Calculated properties

crystal	symmetry	method	result
KAm2Cl6 (potassium americium chloride)	P-31m, #162	r2SCAN+rVV10	magnetisation 0.52 T; spin polarisation at Fermi level 100 %
Cu2U3S7	P63	r²SCAN	magnetisation 0.29 T